DFT results

Within PBEsol, NiAgSn₂ (No. 11) (uniaxially strained by -3% along [010]) is found to have a density of states N(E) averaged over approximately E_F ± 0.2 eV of 0.374 states/eV per atom, an E_strain of 0.871 meV per atom and an axial stress under uniaxial loading (tensile positive) of -0.593 GPa. Within r2SCAN, Sr₃PtAl₂InSb₂ (No. 38) is found to have a calculated E_g of 0.00 eV. Within PBEsol+SOC, Mn₂Cr₃AlS₈ (No. 166) is found to have a magnetization M of 0.07 μB/atom. Mg₃SSe₂ (No. 71) was studied in MS0, where its heat of formation equals -1.41 eV atom⁻¹.